First-principles data

ZrS2, sheet / HSE06@PBE / EA 4.81 eV
zinc-blende boron monophosphide, Si replacing P, substitution level 1/27 / r²SCAN (remark: doubtful: the moment doesn't fit the electron count, so bands are partly filled on this k-mesh) / net magnetic moment of the simulation cell (spin only) 0.777 μ_B / maximum site-projected spin moment 0.033 μ_B
Cs2AgSbCl6 double perovskite (Fm-3m) / PBEsol+D3 / directional harmonic mean hole mass ⟨1/m_h*⟩⁻¹ 0.346 m₀
MnFePtCo (P4mm, #99) / MACE-MPA-0 (machine-learned potential) (remark: doubtful: it relaxed to a cell whose proportions differ from the given one's by over 8%) / formation energy per atom -0.12 eV per atom
(0001)-oriented C40 tantalum disilicide surface (P6222, #180), 10.9 Å slab / LDA / electronic DOS in a window of about ±0.2 eV centered on the Fermi energy 0.692 states/eV per atom
(010)-oriented Au3Ag surface (C2/m, #12), 5.7 Å slab / PBEsol / electronic DOS in a window of about ±0.2 eV centered on the Fermi energy 0.363 states/eV per atom
ZrSiGeO6 (P2) / PBE (remark: doubtful: it includes the strain energy of another functional's geometry) / ΔE_mix vs. C222 ZrSi2O6 and C222 ZrGe2O6 4.018 meV per atom
α-quartz GeO2 (P3221) / LDA (remark: doubtful: it includes the strain energy of another functional's geometry) / formation energy per atom -1.93 eV per atom; vs observed: formation enthalpy -551 kJ/mol (hexagonal, 298 K)
(001)-oriented C49 zirconium disilicide surface, 9.2 Å slab / LDA / electronic DOS in a window of about ±0.2 eV centered on the Fermi energy 0.384 states/eV per atom
Ti3NbN4 (P4/mmm, #123), neutral C interstitial defect, 32-atom host supercell / PBEsol / electronic DOS in a window of about ±0.4 eV centered on the Fermi energy 0.409 states/eV per atom
Li2TaNbO6 (R3, #146), neutral Li-on-Nb antisite defect, 40-atom host supercell / PBEsol / mean radial shift ⟨Δr⟩ of the defect's first neighbours (negative if inward) 0.085 Å / largest displacement of a host atom 0.245 Å
NbSTe (R3m), sheet, 3 layers / rSCAN (remark: doubtful) / work function Φ 5.07 eV